First-principles data

We ran DFT (LDA) on BrC7F4N (space group Pna21) and found that its hole eff. mass (directional harmonic avg.) is 2.795 m₀.

We ran r2SCAN+D4 on C16H15 (space group P-1) (remark: doubtful: the cell isn't fully relaxed) and found that its hole eff. mass (directional harmonic avg.) is 2.051 m₀.

We ran DFT (PBEsol) on cubic Hf3N4 (space group I-43d) (+1.2% uniaxial strain along [111]) and found that its hole eff. mass (directional harmonic avg.) is 0.564 m₀, its strain energy is 1.636 meV/atom and its uniaxial stress (+ tensile, − compressive) is 4.089 GPa.

When AuRhO2 (space group R-3m) (+5.4% shear strain between [1-100] and [0001]) is calculated with TASK, the hole eff. mass (directional harmonic avg.) is 1.788 m₀ and the median photon energy of the optical transitions is 3.897 eV.

When AlNbO6Pb2 (space group Fm-3m) is calculated with MS0, the hole eff. mass (directional harmonic avg.) is 0.433 m₀.

When Co4P4Se3S (space group R3) is calculated with SCAN, the hole eff. mass (directional harmonic avg.) is 0.399 m₀.

When Br2CsI4Rb (space group R-3m) is calculated with DFT (PBEsol), the hole eff. mass (directional harmonic avg.) is 1.576 m₀, the arithmetic mean of the Voigt and Reuss shear moduli is 3.64 GPa, the Young's modulus (Voigt–Reuss–Hill average) is 9.61 GPa, the elastic stiffness constant C11 is 16.71 GPa and the elastic stiffness constant C12 is 7.93 GPa.

When C6H5I2N (space group P212121) ((010)-plane biaxial strain: +2%, cell clamped out of plane) is calculated with rVV10, the hole eff. mass (directional harmonic avg.) is 3.900 m₀, the strain energy is 0.873 meV/atom and the mean in-plane stress σ_∥ (positive = tensile) is 0.459 GPa.

We ran SCAN on InVO4 (indium vanadate) (space group I41/a) and found that its hole eff. mass (directional harmonic avg.) is 1.882 m₀.

We ran DFT (PBEsol) on Ba3MgS9Ta2 (space group P-3m1) (remark: doubtful: the gap is so narrow that the bands may be inverted) and found that its hole eff. mass (directional harmonic avg.) is 0.538 m₀.

When CSe2 (carbon diselenide) (space group P42/mnm) (P = 4 GPa) is calculated with rVV10 (remark: doubtful), the hole eff. mass (directional harmonic avg.) is 0.480 m₀.

We ran hybrid DFT (HSE06) on Mn2Se4Si (space group I-42m) (remark: doubtful) and found that its hole eff. mass (directional harmonic avg.) is 1.424 m₀.

When H7NSSi2 (space group Cc) ((001)-plane biaxial strain: +1.5%, cell clamped out of plane) is calculated with r2SCAN+rVV10 (remark: doubtful), the hole eff. mass (directional harmonic avg.) is 1.882 m₀.

When Na2CN2 (disodium cyanamide) (space group C2/m) is calculated with DFT (LDA), the hole eff. mass (directional harmonic avg.) is 2.721 m₀.

We ran DFT (r2SCAN) on Pb4AgAuO6 (space group Cmcm) (at 20 GPa) and found that its hole eff. mass (directional harmonic avg.) is 0.500 m₀.

When SiO2 (silica) (space group P6322) (-0.8% strain applied along the [0001] axis) is calculated with hybrid DFT (HSE06) (remark: doubtful), the hole eff. mass (directional harmonic avg.) is 1.575 m₀.

We ran DFT (r2SCAN) on N3NbPb2 (space group C2/c) and found that its hole eff. mass (directional harmonic avg.) is 2.763 m₀.

When ordered SnSe0.5Te0.5 (space group Pmn21) (+1.6% strain applied along the [100] axis) is calculated with DFT (LDA), the hole eff. mass (directional harmonic avg.) is 0.213 m₀.

When Sn2SrTe3 (space group P-3m1) is calculated with r2SCAN+rVV10, the hole eff. mass (directional harmonic avg.) is 0.161 m₀.

We ran r2SCAN+D3(BJ) on C5FeO5 (space group C2/c) (remark: doubtful) and found that its hole eff. mass (directional harmonic avg.) is 6.370 m₀.

We ran DFT (PBEsol) on LaO9Sc3Y2 (space group Cm) (lattice fixed to that of LaY2Lu3O9) and found that its hole eff. mass (directional harmonic avg.) is 3.270 m₀.

When B3P2As (space group Pmm2) is calculated with GLLB-SC, the hole eff. mass (directional harmonic avg.) is 0.274 m₀.

When HP1-silicon disulfide is calculated with BEEF-vdW, the hole eff. mass (directional harmonic avg.) is 1.977 m₀.

We ran optB88-vdW on Si2H6O2S (space group Cmcm) and found that its hole eff. mass (directional harmonic avg.) is 1.915 m₀.